First-principles data

| compound | symmetry | case | method | remark | result | measured |
|---|---|---|---|---|---|---|
| lead hafnate | Amm2 | - | r2SCAN with spin-orbit coupling | - | VBM spin splitting (r2SCAN) 14 meV; αR (VBM, r2SCAN) 0.42 eV Å; single-axis spin fraction at the valence band edge in r²SCAN 91 %; r2SCAN spin splitting at the conduction band minimum 15 meV; Rashba coupling strength αR at the bottom of the conduction band in r2SCAN 0.38 eV Å | - |
| Y5Ga3 | C2/m | - | DFT (r2SCAN) | - | maximum atomic magnetic moment μ_max 0.04 Bohr magnetons; net magnetization 0.02 T; spin polarization ratio at the Fermi energy (absolute value) 15 % | - |
| lithium cesium molybdate | R3 | - | r2SCAN+rVV10 | - | total (electronic + ionic) dielectric constant 5.5 | - |
| HfNbHS4 | P3m1 | - | hybrid DFT (HSE06) | - | calculated Eg^dir 2.15 eV | - |
| GeAsSe | C2/m | - | r2SCAN+D4 | - | density 4.41 g/cm3 | GeAsSe (Pnna): density = 5.03 g/cm³ (X-ray density, X-ray diffraction) |
| Sn2TeSe | Ama2 | - | r2SCAN+rVV10 | - | net magnetic moment μ 0.00 μ_B/atom | - |
| ScZr2O5Br | P2_1/m | - | r2SCAN+D4 | - | calculated Eg^dir 3.07 eV | - |
| niobium arsenide | P-6m2 | - | DFT (r2SCAN) | - | phonon-limited resistivity at 300 K along the most conductive direction (r2SCAN) 15.31 μΩ-cm; ρ_max/ρ_min over crystal directions in r2SCAN 2.63; r2SCAN electron-phonon resistivity at 77 K in the Ziman approximation 2.88 μΩ-cm; r2SCAN phonon-limited TCR at 300 K 0.386 % per K; Drude mean free time of electrons at 300 K from the r2SCAN functional 48.6 fs; plasma energy ħω_p (r2SCAN) 1.96 eV | - |
| AlRhO3 | C2/m | - | GW (G0W0@r2SCAN) | - | calculated energy gap 3.33 eV | - |
| L-Mg2NF | - | - | DFT (r2SCAN) | - | calculated energy gap 2.91 eV | - |
| Ho2MgTiO6 | P2_1/m | - | DFT (r2SCAN) | without LO-TO splitting | maximum zone-center phonon frequency (no LO-TO splitting) 722 cm-1 | - |
| Sb2S2BrCl | Pmc2_1 | - | derived from a calculation of effective masses (r2SCAN on HSE06+D3's structure, without spin-orbit coupling) | - | electron DOS effective mass m*de (limited, r2SCAN) 1.79 m0 | - |
| La2MgSnO6 | R-3 | - | DFT (r2SCAN) | - | net magnetic moment μ 0.00 μ_B/atom | - |
| Cs4UO5 | I4 | temperature: 300 | Boltzmann equation in r2SCAN | - | r2SCAN BTE lattice thermal conductivity at 300 K, averaged over x, y and z 1.21 W/mK | - |
| LiTa3C4 | Pm-3m | - | DFT (r2SCAN) | - | net magnetic moment μ 0.00 μ_B/atom | - |
| ZnInGa3 | I4mm | - | PBEsol with the coupling to phonons | - | Sommerfeld coefficient 7.77 mJ/(mol K²) | - |